{"formula": "cesium potassium lanthanum bromide (CsK2LaBr6)", "sg": "R3, rhombohedral", "xc": "r2SCAN+rVV10", "hole mass (in the ab plane) [m_e]": 15, "hole mass (along c) [m_e]": 19}
{"formula": "C4H12Br4PtS2", "sg": "P2_1/c, monoclinic", "xc": "r2SCAN+rVV10", "hole mass (at 16° from the normal to the ab plane) [m_e]": 7.0, "hole mass (at 16° from a) [m_e]": 9.8, "hole mass (along b) [m_e]": 14}
{"formula": "rubidium copper plutonium sulfide (RbCuPu2S4)", "sg": "Cmcm, orthorhombic", "xc": "DFT-r2SCAN", "hole mass (along a) [m_e]": 1.9, "hole mass (along c) [m_e]": 2.0}
{"formula": "C10H10BiN11", "sg": "Cmc2_1, orthorhombic", "xc": "r2SCAN+rVV10", "hole mass (along b) [m_e]": 3.0, "hole mass (along c) [m_e]": 4.5}
{"formula": "CsSO3Cl", "sg": "P2_1/c, monoclinic", "xc": "DFT-r2SCAN", "hole mass (at 5° from a) [m_e]": 35, "hole mass (along b) [m_e]": 40}
{"formula": "(NH3OH)Cl", "sg": "P21/c", "xc": "r2SCAN+rVV10", "hole mass (at 2° from the normal to the bc plane) [m_e]": 1.5, "hole mass (at 2° from c) [m_e]": 3.9, "hole mass (along b) [m_e]": 8.9}
{"formula": "LiTeO2Br", "sg": "P2_1/m, monoclinic", "xc": "r2SCAN+rVV10", "hole mass (along b) [m_e]": 0.89, "hole mass (at 14° from c) [m_e]": 0.96, "hole mass (at 14° from the normal to the bc plane) [m_e]": 2.5}
{"formula": "Ag3LaP2S8", "sg": "C2/c, monoclinic", "xc": "DFT-r2SCAN", "hole mass (at 11° from the normal to the bc plane) [m_e]": 3.9, "hole mass (at 11° from c) [m_e]": 4.6, "hole mass (along b) [m_e]": 14}
{"formula": "PtMnTeO6", "sg": "P-31c, trigonal", "xc": "r2SCAN+U", "hole mass (in the ab plane) [m_e]": 4.1, "hole mass (along c) [m_e]": 11}
{"formula": "potassium indium oxide (K3InO3)", "sg": "P-1, triclinic", "xc": "DFT-r2SCAN", "hole mass (at 14° from [1−11]) [m_e]": 14, "hole mass (at 14° from [111]) [m_e]": 37, "hole mass (at 19° from [11−1]) [m_e]": 42}
{"formula": "MnSb2S4", "sg": "Pnma, orthorhombic", "xc": "DFT-r2SCAN", "hole mass (along b) [m_e]": 1.2, "hole mass (along c) [m_e]": 1.8, "hole mass (along a) [m_e]": 2.7}
{"formula": "rubidium potassium telluride (RbKTe)", "sg": "Pnma, orthorhombic", "xc": "r2SCAN+rVV10", "hole mass (along a) [m_e]": 1.7, "hole mass (along b) [m_e]": 3.9, "hole mass (along c) [m_e]": 8.1}
{"formula": "bismuth nickel indium sulfide (BiNiIn2S6)", "sg": "P2_1/m, monoclinic", "xc": "r2SCAN+rVV10", "hole mass (at 5° from c) [m_e]": 1.3, "hole mass (along b) [m_e]": 1.5, "hole mass (at 5° from the normal to the bc plane) [m_e]": 5.5}
{"formula": "calcium bismuth iron oxide (CaBi2FeO6)", "sg": "R3, rhombohedral", "xc": "r2SCAN+U", "hole mass (in the ab plane) [m_e]": 8.1, "hole mass (along c) [m_e]": 9.6}
{"formula": "C26H42Cl4N4O", "sg": "P1", "xc": "r2SCAN+rVV10", "hole mass (at 3° from b) [m_e]": 27}
{"formula": "VKHSe2O7", "sg": "P2_1/m, monoclinic", "xc": "r2SCAN+U", "hole mass (along b) [m_e]": 22, "hole mass (at 3° from a) [m_e]": 30}
{"formula": "C12H12N2O2S2Zn", "sg": "Fdd2, orthorhombic", "xc": "r2SCAN+rVV10", "hole mass (along c) [m_e]": 3.2, "hole mass (along a) [m_e]": 5.9}
{"formula": "C4H8Cl4N3O2P3", "sg": "Cc", "xc": "r2SCAN+rVV10", "hole mass (along a) [m_e]": 3.3, "hole mass (along b) [m_e]": 7.7}
{"formula": "La2CuTiS5", "sg": "Cmc21", "xc": "DFT-r2SCAN", "hole mass (along a) [m_e]": 1.5, "hole mass (along c) [m_e]": 11}
{"formula": "C9H19O5P", "sg": "P-1", "xc": "r2SCAN+rVV10", "hole mass (at 6° from a) [m_e]": 1.4, "hole mass (at 13° from [01−1]) [m_e]": 7.9, "hole mass (at 14° from [1−1−1]) [m_e]": 21}
{"formula": "lithium barium silicide (Li2Ba3Si2)", "sg": "Pbcm, orthorhombic", "xc": "DFT-r2SCAN", "hole mass (along c) [m_e]": 0.54, "hole mass (along b) [m_e]": 1.2, "hole mass (along a) [m_e]": 2.8}
{"formula": "strontium cadmium phosphide (Sr2CdP2)", "sg": "Cmc2_1, orthorhombic", "xc": "r2SCAN+rVV10", "hole mass (along a) [m_e]": 0.25, "hole mass (along b) [m_e]": 0.88, "hole mass (along c) [m_e]": 1.5}
{"formula": "C9H18N4O2", "sg": "P-1, triclinic", "xc": "r2SCAN+rVV10", "hole mass (at 17° from the normal to the bc plane) [m_e]": 8.4, "hole mass (at 16° from b) [m_e]": 27}
{"formula": "rubidium cerium plutonium sulfide (Rb3Ce2PuS6)", "sg": "C2/m, monoclinic", "xc": "r2SCAN+rVV10", "hole mass (along b) [m_e]": 34}